[r2SCAN] Al₂GeSe (space group I-42d), I_Se defect, substituted fraction x = 1/10: lattice constant a = 5.736 Å, lattice constant c = 11.68 Å, mean distance from the doped site to its 4 nearest neighbours = 2.884 Å, change in volume per atom = 1.572 %
[HSE12] (11-20)-oriented Ni₂PtSi₃ surface (space group R3m), 7.4-Å-thick slab (remark: doubtful: it includes the strain energy of another functional's geometry): surface energy = 1.49 J/m²
[r2SCAN] (100)-oriented Cs₂TeCl₄Br₂ surface (space group I4/mmm), 3.8-Å-thick slab: surface energy = 0.12 J/m²
[r2SCAN] (010)-oriented Al₂Ru₃Ti surface (space group Cmmm), 12.7-Å-thick slab: work function = 4.73 eV
[LDA] MgCdZn2Se4 (space group Cm): hole mass (harmonic mean over directions) = 0.221 m_e
[r2SCAN] ZnCaSi₂N₄ (space group I-4), neutral Vac_Ca defect, supercell size: 40 atoms: mean outward shift of the defect site's first shell of neighbours = 0.013 Å, largest shift of a host atom = 0.397 Å
[MN15-L] Mg2TiSiN4 (space group Pmn21): hole mass (harmonic mean over directions) = 1.342 m_e
[r2SCAN] Pt2AuZn6 (space group C2/m), (010) surface, 5.7 Å film (remark: doubtful): density of states within about 0.2 eV of the Fermi level = 0.370 states/eV per atom
[r²SCAN+SOC] (11-20)-oriented SnTi₂N surface (space group P6₃/mmc), 7.8-Å-thick slab: work function = 3.68 eV
[r²SCAN+D3(BJ)-ATM] thortveitite-type In₂Ge₂O₇, Bi_Ge defect, substituted fraction x = 1/6: net spin moment of the cell = 1 μB, largest spin moment on one atom = 0.255 μB
[r2SCAN] GaNi₄Sc (space group F-43m), neutral Vac_Ga defect, supercell size: 24 atoms: mean outward shift of the defect site's first shell of neighbours = -0.002 Å, largest shift of a host atom = 0.173 Å
[rev-vdW-DF2] Nb2WS5Se (space group Cm): density of states within about 0.4 eV of the Fermi level = 0.609 states/eV per atom
[PBEsol] (100)-oriented BiMgBaH surface (space group P4/nmm), 9.4-Å-thick slab: calculated band gap = 1.01 eV
[PBEsol] (100)-oriented Mo₂Ti₃WC₆ surface (space group C2/m), 13.7-Å-thick slab: work function = 4.19 eV
[optB86b-vdW] Sn₂Pb₂SeTe₃ (space group C2/m) (remark: doubtful: the gap is so narrow that the bands may be inverted): mean electron mass = 0.11 electron masses
[TM] TaIrO4 (space group C2/m), neutral Ta vacancy, 48-atom cell, from the pure elements (remark: doubtful: it includes the strain energy of another functional's geometry): defect formation energy = 9.46 eV
[HSE06] Hg₅O₄Br₂ (space group Ibam), neutral Vac_O defect, supercell size: 44 atoms: calculated widest gap near the Fermi level = 1.621 eV, calculated gap between filled and empty levels = 1.621 eV
[MACE-MPA-0 (machine-learned potential)] alpha-FeSi₂, Rh_Si defect, substituted fraction x = 1/16: substitution energy = 0.18 eV
[vdW-DF3-opt1] Zn₃Pt₄ScSr₂ (space group C222): density of states within about 0.4 eV of the Fermi level = 0.439 states/eV per atom
[PET-OMat-S (machine-learned potential)] Li2LaYTe4 (space group P2/m), neutral Li-on-Y antisite, 32-atom cell, from the pure elements: defect formation energy = 3.46 eV
[HSE06] ordered InP₀.₃₇₅As₀.₆₂₅ (space group R3m), neutral Oᵢ defect, supercell size: 48 atoms: calculated widest gap near the Fermi level = 0.699 eV, calculated gap between filled and empty levels = 0.699 eV
[r²SCAN+rVV10] NiMnSTe (space group R3m), 2D sheet, N = 2 layers (remark: doubtful): mean distance to the nearest neighbour = 2.327 Å, height between the outermost atoms = 9.547 Å, mean spacing of the layers = 6.298 Å
[PBEsol] FeIrO4 (space group I41md), neutral Ir vacancy, 24-atom cell, from the pure elements: defect formation energy = 4.28 eV
[HSE06] VZnLa₂O₆ (space group R-3): calculated gap between filled and empty levels = 2.770 eV, largest spin moment on one atom = 0.840 μB
[HSE06] CuRu₂Nb (space group P4/mmm): density of states within about 0.4 eV of the Fermi level = 0.624 states/eV per atom
[HSE06] AlMo₄GeC₂ (space group Amm2): density of states within about 0.4 eV of the Fermi level = 0.458 states/eV per atom
[r2SCAN] Na2PdS2 (space group Cmc21), Ca substituting for Na (7-fold site), 1 in 12: lattice constant a = 3.578 Å, lattice constant b = 10.24 Å, lattice constant c = 10.93 Å, mean distance from the doped site to its 7 nearest neighbours = 2.884 Å, change in volume per atom = 0.462 %
[PBEsol+SOC] (100)-oriented CoLaSb₂ surface (space group P4/nmm), 6.5-Å-thick slab (remark: doubtful): work function = 3.88 eV
[BEEF-vdW] CuMn2Ge2 (space group Pmma): density of states within about 0.4 eV of the Fermi level = 0.566 states/eV per atom, spin polarisation near the Fermi level = 0.65 %, largest spin moment on one atom = 2.384 μB
[r2SCAN] (100)-oriented RhY₃ surface (space group Pnma), 3.5-Å-thick slab: work function = 3.03 eV
[r²SCAN+D3(BJ)] VMoWSe₆ (space group Cm), 2D sheet, N = 2 layers: ionization potential = 5.29 eV
[SG4] In5N3As2 (space group R-3m), P substituting for N (site 1 of 2), 16.7% P: density of states within about 0.4 eV of the Fermi level = 0.290 states/eV per atom